Simulation summary

1. RbAu (Pm-3m), (110) surface, 14.8 Å film: TPSS ionization energy 3.46 eV